DFT results

Formula & System & Functional & Remark & Result \\
\hline
aqueous ligand substitution [VOF4(H2O)]²⁻ + F⁻ → [VOF5]³⁻ + H2O & - & r2SCAN-D4/SMD//B3LYP-D4 with 12 explicit outer waters & the same calculation in ωB97M-V/SMD missed its lab check; the method's mean absolute error on like measurements is 1.9 log units & log10 of the binding constant at 25 °C -4.5 \\
the aqueous equilibrium [In(C3H4N2)(H2O)5]³⁺ + C3H4N2 ⇌ [In(C3H4N2)2(H2O)4]³⁺ + H2O & ligand, in any protonation state: imidazole & ωB97M-V/SMD//B3LYP-D4 with no outer waters & this method missed its lab check; the method's mean absolute error on like measurements is 8.1 log units & log10 of the binding constant at 25 °C 4.5; standard Gibbs energy of reaction at 25 °C -25.7 kJ/mol \\
reaction of [Zn(H2O)6]²⁺ with N2H4 in water to give [Zn(N2H4)(H2O)5]²⁺ and H2O & ligand, in any protonation state: hydrazine & PBE0-D3(BJ)/SMD//B3LYP-D4 with no outer waters & the same calculation in ωB97M-V/SMD missed its lab check; the method's mean absolute error on like measurements is 8.8 log units & log10 of the binding constant at 25 °C 4.5 \\
displacement of 2 H2O from [Cd(H2O)7]²⁺(aq) by C4H4O6²⁻(aq) to form [Cd(C4H4O6)(H2O)5](aq) & ligand, in any protonation state: L-tartrate & PBE0-D3(BJ)/SMD//B3LYP-D4 with 12 explicit outer waters & the same calculation in ωB97M-V/SMD missed its lab check; the method's mean absolute error on like measurements is 2.2 log units & log10 of the binding constant at 25 °C 4.9 \\
the aqueous equilibrium [Ru(H2O)6]³⁺ + H2PO4⁻ ⇌ [Ru(H2PO4)(H2O)5]²⁺ + H2O & ligand, in any protonation state: phosphate & ωB97M-V/C-PCM//B3LYP-D4 with no outer waters & the same calculation in ωB97M-V/SMD missed its lab check & log10 of the binding constant at 25 °C 20.7 \\
aqueous complexation reaction [In(H2O)6]³⁺ + C2H4NO2⁻ = [In(C2H4NO2)(H2O)4]²⁺ + 2 H2O & ligand, in any protonation state: glycinate & PBE0-D3(BJ)/SMD//B3LYP-D4 with 12 explicit outer waters & the same calculation in ωB97M-V/SMD missed its lab check; the method's mean absolute error on like measurements is 2.2 log units & log10 of the binding constant at 25 °C 9.5 \\
[Cd(H2O)7]²⁺(aq) + F⁻(aq) ⇌ [CdF(H2O)5]⁺(aq) + 2 H2O & - & ωB97M-V/C-PCM//B3LYP-D4 with no outer waters & the same calculation in ωB97M-V/SMD missed its lab check & log10 of the binding constant at 25 °C 14.8 \\
complexation reaction [AgI(H2O)] + I⁻ ⇌ [AgI2]⁻ + H2O in aqueous solution & - & ωB97M-V/C-PCM//B3LYP-D4 with no outer waters & the same calculation in ωB97M-V/SMD missed its lab check & log10 of the binding constant at 25 °C 8.8 \\
aqueous equilibrium [FeF3(H2O)2]⁻ + F⁻ ⇌ [FeF4]²⁻ + 2 H2O & - & ωB97M-V/C-PCM//B3LYP-D4 with no outer waters & the same calculation in ωB97M-V/SMD missed its lab check & log10 of the binding constant at 25 °C 8.4 \\
reaction of [Ni(H2O)6]²⁺ with C2H3N3 in water to give [Ni(C2H3N3)(H2O)5]²⁺ and H2O & ligand, in any protonation state: 1,2,3-triazole & PBE0-D3(BJ)/SMD//B3LYP-D4 with no outer waters & the same calculation in ωB97M-V/SMD missed its lab check; the method's mean absolute error on like measurements is 8.8 log units; a structure keeps a stray imaginary mode & log10 of the binding constant at 25 °C 2.8 \\
aqueous complexation reaction [Ga(H2O)6]³⁺ + C6H5O3⁻ = [Ga(C6H5O3)(H2O)4]²⁺ + 2 H2O & ligand, in any protonation state: maltolate & r2SCAN-D4/SMD//B3LYP-D4 with no outer waters & the same calculation in ωB97M-V/SMD missed its lab check; the method's mean absolute error on like measurements is 8.8 log units & log10 of the binding constant at 25 °C 26.0 \\
ligand substitution in water (C2O4²⁻ + [Au(H2O)4]³⁺ ⇌ [Au(C2O4)(H2O)2]⁺ + 2 H2O) & ligand, in any protonation state: oxalate & PBE0-D3(BJ)/SMD//B3LYP-D4 with 12 explicit outer waters & the same calculation in ωB97M-V/SMD missed its lab check; the method's mean absolute error on like measurements is 2.2 log units & log10 of the binding constant at 25 °C 13.8 \\
addition of one C3H3N2⁻ ligand to [Cu(H2O)4]⁺ in water to form neutral [Cu(C3H4N2)(OH)] with loss of 3 H2O & ligand, in any protonation state: pyrazole & ωB97M-V/SMD//B3LYP-D4 with 12 explicit outer waters plus a DLPNO-CCSD(T) correction found without them & the same calculation in ωB97M-V/SMD missed its lab check; the method's mean absolute error on like measurements is 2.3 log units & log10 of the binding constant at 25 °C 14.9 \\
reaction of [Hg(NH3)3(H2O)2]²⁺ with NH3 in water to give [Hg(NH3)4]²⁺ and 2 H2O & - & ωB97M-V/C-PCM//B3LYP-D4 with no outer waters & the same calculation in ωB97M-V/SMD missed its lab check & log10 of the binding constant at 25 °C 4.0 \\
the aqueous equilibrium [Ru(NH3)(H2O)5]³⁺ + NH3 ⇌ [Ru(NH3)2(H2O)4]³⁺ + H2O & - & r2SCAN-D4/SMD//B3LYP-D4 with 12 explicit outer waters & the same calculation in ωB97M-V/SMD missed its lab check; the method's mean absolute error on like measurements is 1.9 log units & log10 of the binding constant at 25 °C 7.2 \\
ligand exchange [Zn(H2O)6]²⁺ + C3H3N2⁻ ⇄ [Zn(C3H4N2)(OH)(H2O)3]⁺ + 2 H2O in aqueous medium & ligand, in any protonation state: imidazole & r2SCAN-D4/SMD//B3LYP-D4 with no outer waters & the same calculation in ωB97M-V/SMD missed its lab check; the method's mean absolute error on like measurements is 8.8 log units & log10 of the binding constant at 25 °C 13.5 \\
the aqueous equilibrium [Mn(H2O)6]²⁺ + C2H7NO ⇌ [Mn(C2H7NO)(H2O)4]²⁺ + 2 H2O & ligand, in any protonation state: ethanolamine & ωB97M-V/SMD//B3LYP-D4 with no outer waters & this method missed its lab check; the method's mean absolute error on like measurements is 8.1 log units & log10 of the binding constant at 25 °C 4.6; standard Gibbs energy of reaction at 25 °C -26.1 kJ/mol \\
formation of [TiCl2(H2O)4]²⁺ from [TiCl(H2O)5]³⁺ and Cl⁻ in aqueous solution with release of H2O & - & LC-ωPBE-D3(BJ)/SMD//B3LYP-D4 with no outer waters & the same calculation in ωB97M-V/SMD missed its lab check; the method's mean absolute error on like measurements is 8.8 log units & log10 of the binding constant at 25 °C 17.4 \\
the aqueous equilibrium [Co(H2O)6]³⁺ + H3SiO4⁻ ⇌ [Co(H3SiO4)(H2O)5]²⁺ + H2O & ligand, in any protonation state: silicate & r2SCAN-D4/SMD//B3LYP-D4 with 12 explicit outer waters & the same calculation in ωB97M-V/SMD missed its lab check; the method's mean absolute error on like measurements is 1.9 log units & log10 of the binding constant at 25 °C 5.5 \\
ligand substitution in water (SO4²⁻ + [La(H2O)9]³⁺ ⇌ [La(SO4)(H2O)7]⁺ + 2 H2O) & ligand, in any protonation state: sulfate & ωB97M-V/C-PCM//B3LYP-D4 with no outer waters & the same calculation in ωB97M-V/SMD missed its lab check & log10 of the binding constant at 25 °C 19.4 \\
ligand exchange [Pb(H2O)6]²⁺ + C3H3N2⁻ ⇄ [Pb(C3H4N2)(OH)(H2O)2]⁺ + 3 H2O in aqueous medium & ligand, in any protonation state: pyrazole & ωB97M-V/SMD//B3LYP-D4 with no outer waters & this method missed its lab check; the method's mean absolute error on like measurements is 8.1 log units & log10 of the binding constant at 25 °C 15.2; standard Gibbs energy of reaction at 25 °C -86.8 kJ/mol \\
aqueous-phase complexation of [VF4(H2O)2]⁻ with F⁻ yielding [VF5(H2O)]²⁻ and H2O & - & ωB97M-V/C-PCM//B3LYP-D4 with no outer waters & the same calculation in ωB97M-V/SMD missed its lab check & log10 of the binding constant at 25 °C 8.2 \\
ligand substitution in water (C3H2O4²⁻ + [Sc(H2O)7]³⁺ ⇌ [Sc(C3H2O4)(H2O)4]⁺ + 3 H2O) & ligand, in any protonation state: malonate & PBE0-D3(BJ)/SMD//B3LYP-D4 with no outer waters & the same calculation in ωB97M-V/SMD missed its lab check; the method's mean absolute error on like measurements is 8.8 log units & log10 of the binding constant at 25 °C 24.0 \\
the aqueous equilibrium [Cu(H2O)4]⁺ + SO4²⁻ ⇌ [Cu(SO4)(H2O)3]⁻ + H2O & ligand, in any protonation state: sulfate & PBE0-D3(BJ)/SMD//B3LYP-D4 with no outer waters & the same calculation in ωB97M-V/SMD missed its lab check; the method's mean absolute error on like measurements is 8.8 log units & log10 of the binding constant at 25 °C 7.5 \\
reaction of [Ru(H2O)6]³⁺ with NH2OH in water to yield [Ru(NH2OH)(H2O)5]³⁺ and H2O & ligand, in any protonation state: hydroxylamine & LC-ωPBE-D3(BJ)/SMD//B3LYP-D4 with no outer waters & the same calculation in ωB97M-V/SMD missed its lab check; the method's mean absolute error on like measurements is 8.8 log units & log10 of the binding constant at 25 °C 10.9 \\
complexation equilibrium [Zn(H2O)6]²⁺ + SO3²⁻ ⇌ [Zn(SO3)(H2O)5] + H2O in water & ligand, in any protonation state: sulfite & DLPNO-CCSD(T)/CBS//B3LYP-D4 plus ωB97M-V/SMD solvation with no outer waters & the same calculation in ωB97M-V/SMD missed its lab check; the method's mean absolute error on like measurements is 9.5 log units & log10 of the binding constant at 25 °C 15.1 \\
aqueous equilibrium [ZnF3(H2O)2]⁻ + F⁻ ⇌ [ZnF4]²⁻ + 2 H2O & - & DLPNO-CCSD(T)/CBS//B3LYP-D4 plus ωB97M-V/SMD solvation with no outer waters & the same calculation in ωB97M-V/SMD missed its lab check; the method's mean absolute error on like measurements is 9.5 log units & log10 of the binding constant at 25 °C 13.0 \\
formation of [In(C2H3O2)2(H2O)4]⁺ from [In(C2H3O2)(H2O)5]²⁺ and C2H3O2⁻ with release of H2O in aqueous solution & ligand, in any protonation state: acetate & r2SCAN-D4/SMD//B3LYP-D4 with no outer waters & the same calculation in ωB97M-V/SMD missed its lab check; the method's mean absolute error on like measurements is 8.8 log units & log10 of the binding constant at 25 °C 11.0 \\
the aqueous equilibrium [Co(H2O)6]²⁺ + C4H13N3 ⇌ [Co(C4H13N3)(H2O)3]²⁺ + 3 H2O & ligand, in any protonation state: diethylenetriamine & PBE0-D3(BJ)/SMD//B3LYP-D4 with no outer waters & the same calculation in ωB97M-V/SMD missed its lab check; the method's mean absolute error on like measurements is 8.8 log units & log10 of the binding constant at 25 °C 20.0 \\
the aqueous equilibrium [Ni(H2O)6]²⁺ + C2H3O2⁻ ⇌ [Ni(C2H3O2)(H2O)5]⁺ + H2O & ligand, in any protonation state: acetate & r2SCAN-D4/SMD//B3LYP-D4 with 12 explicit outer waters & the same calculation in ωB97M-V/SMD missed its lab check; the method's mean absolute error on like measurements is 1.9 log units & log10 of the binding constant at 25 °C 4.2 \\
ligand exchange [Pd(H2O)4]²⁺ + C5H7O2⁻ ⇄ [Pd(C5H7O2)(H2O)2]⁺ + 2 H2O in aqueous medium & ligand, in any protonation state: acetylacetonate & r2SCAN-D4/SMD//B3LYP-D4 with 12 explicit outer waters & the same calculation in ωB97M-V/SMD missed its lab check; the method's mean absolute error on like measurements is 1.9 log units; a structure keeps a stray imaginary mode & log10 of the binding constant at 25 °C 17.4 \\
complexation reaction [Ag(H2O)5]⁺ + Cl⁻ → [AgCl(H2O)2] + 3 H2O in water & - & LC-ωPBE-D3(BJ)/SMD//B3LYP-D4 with no outer waters & the same calculation in ωB97M-V/SMD missed its lab check; the method's mean absolute error on like measurements is 8.8 log units; a structure keeps a stray imaginary mode & log10 of the binding constant at 25 °C 14.2 \\